* La3Ta2As2N4 in I4/mmm, tetragonal: r2SCAN intensity reflection coefficient at 450 nm 37 %, intensity reflection coefficient at 550 nm 39 %, intensity reflection coefficient at 633 nm 42 %, intensity reflection coefficient at 650 nm 43 %
* TiTcBe4 in F-43m, cubic: r2SCAN magnetization M 0.02 μB per atom
* chalcopyrite TlCuS2: r2SCAN real part ε1 of the complex permittivity for 633 nm light 3.4, Im(ε) at 633 nm 8.4
* MgPt3 in I4/mmm, tetragonal: r2SCAN principal component of the electric field gradient at the magnesium site -0.12 ×10²¹ V/m², EFG asymmetry (Mg) 0.00, size of the Mg NMR quadrupolar coupling CQ 0.591 MHz, position of the highest-frequency peak in the magnesium NQR spectrum 0.177 MHz
* Sc5InGa3 in P6_3/mcm, hexagonal: r2SCAN electron occupation of the 3d subshell per scandium atom 1.8, occupied Sc 3d band center relative to the Fermi level -1.52 eV, electron occupation of the 5s subshell per indium atom 1.2, occupied In 5s band center relative to the Fermi level -5.83 eV, electron occupation of the 5p subshell per indium atom 2.1, occupied In 5p band center relative to the Fermi level -3.32 eV
* ordered Ta2Ga0.5Al0.5C in P-6m2, hexagonal: r2SCAN density of states at the Fermi level with spin-orbit coupling 0.39 per eV per atom
* LaMnN2 in P1: r2SCAN minimum Mn–N interatomic distance 1.77 Å, minimum La–N interatomic distance 2.45 Å
* Y2PtAl6Ge4 in R-3m, rhombohedral: r2SCAN C11 167 GPa, C12 59.4 GPa, C13 48.1 GPa, C33 155 GPa, C44 54.6 GPa, C14 11.2 GPa